Simulation summary

| Crystal | Case | Method | Remark | log10 of the site-normalized net reaction rate in s⁻¹ at 150 °C, with competing channels neglected | log10 of the site-normalized net reaction rate in s⁻¹ at 250 °C, with competing channels neglected | log10 of the site-normalized net reaction rate in s⁻¹ at 350 °C, with competing channels neglected |
|---|---|---|---|---|---|---|
| a-SiO2 (4.1 OH/nm²) | reaction [CH3O3S]* + Mo(CO)6 → [CH3O3S]Mo(CO)5* + CO at a full inhibitor layer of methanesulfonic acid (bound by MeSO3H + OH* → CH3SO3* + H2O; 3.4 per nm²), 1.45 nm² cell, gas at 10 Pa | transition-state theory on rev-vdW-DF2//r2SCAN+rVV10 | not checked against measurements; one patch of a glass that a learned potential made; the slab has a lower form; with estimated vibrations | -13.0 | -10.5 | -8.7 |